[r2SCAN+rVV10] CH/Mo₀.₅W₀.₅S₂ heterobilayer: binding energy = 15.6 meV/Å², spacing = 2.77 Å, interface dipole = -0.0820 eV
[r2SCAN+rVV10] LaOBr on HfS3: binding energy = 12.9 meV/Å², spacing = 3.44 Å, interface dipole = -0.0146 eV
[r2SCAN+rVV10] InOBr/ZrS₂ heterobilayer: binding energy = 10.9 meV/Å², spacing = 3.36 Å, interface dipole = -0.0629 eV
[r2SCAN+rVV10] CdBr₂/PtTeS heterobilayer: binding energy = 11.8 meV/Å², spacing = 3.39 Å, interface dipole = -0.140 eV
[r2SCAN+rVV10] PbI2 on HfSSe: binding energy = 10.5 meV/Å², spacing = 3.59 Å, interface dipole = -0.0717 eV
[r2SCAN+rVV10] PtSe2 on Mo0.75W0.25Se2: binding energy = 15.9 meV/Å², spacing = 3.49 Å, interface dipole = 0.0484 eV
[r2SCAN+rVV10] WSTe/SnSb₂Te₄ heterobilayer: binding energy = 16.3 meV/Å², spacing = 3.82 Å, interface dipole = -0.121 eV
[r2SCAN+rVV10] phosphorene/GaGeTe heterobilayer: binding energy = 15.9 meV/Å², spacing = 3.68 Å, interface dipole = 0.147 eV
[r2SCAN+rVV10] WTeS/GaSe heterobilayer: binding energy = 14.9 meV/Å², spacing = 3.37 Å, interface dipole = 0.0592 eV
[r2SCAN+rVV10] ZrNI/ZrNBr heterobilayer: binding energy = 14.2 meV/Å², spacing = 3.65 Å, interface dipole = 0.0185 eV
[r2SCAN+rVV10] BiClTe on MoS2: binding energy = 14.0 meV/Å², spacing = 3.57 Å
[r2SCAN+rVV10] Sb₂Te₃/In2Se3-down heterobilayer: binding energy = 13.8 meV/Å², spacing = 3.52 Å, interface dipole = -0.128 eV
[r2SCAN+rVV10] Bi₂Te₂S/In2Se3-down heterobilayer: binding energy = 13.1 meV/Å², spacing = 3.55 Å, interface dipole = -0.0264 eV
[r2SCAN+rVV10] YOBr/PtTe₂ heterobilayer: binding energy = 11.5 meV/Å², spacing = 3.75 Å, interface dipole = -0.115 eV
[r2SCAN+rVV10] SnSe₂/Mo₀.₅W₀.₅Te₂ heterobilayer (remark: unreliable, as it has next to no gap): binding energy = 15.4 meV/Å², spacing = 3.66 Å, interface dipole = 0.354 eV
[r2SCAN+rVV10] CaI₂/GeI₂ heterobilayer: binding energy = 8.50 meV/Å², spacing = 3.82 Å, interface dipole = -0.0139 eV